Calculated properties

We ran DD-r2SCAN on a B_Si center in zinc-blende silicon carbide (ground-state configuration in each charge state) (remark: not checked against measurements) and found that its lowest principal value of the force dipole tensor at defect charge q = 0 (positive when it dilates the crystal) is -8.1 eV, its intermediate principal elastic dipole component, charge 0 (sign convention: positive = expansive) is -8.1 eV and its largest principal value of the elastic dipole tensor in charge state 0 (positive for lattice expansion) is -0.9 eV.
When the gas-phase dissociation AlH2(hmds) → AlH(hmds) + H (hmds: bis(trimethylsilyl)amido) is calculated with B2GP-PLYP-D3(BJ)//ωB97X-D3(BJ) (remark: not checked against measurements), the bond dissociation energy D_0 is 3.53 eV.
We ran PBE0-D3(BJ) on gaseous Si(CH3)3(OC(CH3)(CHC(CH3)(O))) and found that its r(Si–O) is 1.68 Å and its r(Si–C) is 1.86 Å.
When the reaction [C2H5O]* + MoCl5 → Cl* + [C2H5O]MoCl4 at a full inhibitor layer of ethanol (bound by EtOH → C2H5O* + ½ H2; 5.7 per nm²) on clean ruthenium (0001) surface (supercell area 1.57 nm², p_gas = 10 Pa) is calculated with transition-state theory on r2SCAN+rVV10 (remark: not checked against measurements; a lower path may exist; from a constrained structure, not a true saddle; the adsorbed precursor is ionized, so this holds only at about one per cell; the products lie above the transition state; the top may be a constrained point on the way into the layer; with estimated vibrations), the Arrhenius activation energy at 400 °C, relative to the adsorbed state is 0.84 eV, the log10 A (s⁻¹), reaction from the adsorbed state, 400 °C is 12.2 and the decadic logarithm of the rate coefficient in s⁻¹ for reaction out of the adsorbed state at 400 °C is 5.9.